DFT results

Formula; Space group; Functional; Volume [Å³/atom]
CuAgAu; #12; r2SCAN; 15.4
NaYZn(SO4)3; R3c; r2SCAN; 14.3